At the r2SCANh level, MgAl2SnO6 [R3] shows a computed smallest direct gap of 5.155 eV.